{"compound": "Pt2Pd7", "space_group": "P-31m", "system": "(11-20) surface, 7.1 Å film", "method": "DFT-HSE06", "calculated band gap [eV]": 0.00}